First-principles data

| Compound | Case | Method | Remark | Solute-induced increase in specific grain boundary resistance [fΩ m²] | Specific resistance [fΩ m²] | Mean electron reflectivity [%] | G/A (Landauer) [×10¹⁵ S/m²] |
|---|---|---|---|---|---|---|---|
| Al at the Σ11(332)[1-10] STGB in bcc Mo | substituting for Mo, 4.3 solute atoms per nm² | r2SCAN + Landauer transport | this method missed its lab check on pure metals' clean boundaries; may not be converged | -0.037 | 0.877 | 51.4 | 0.5858 |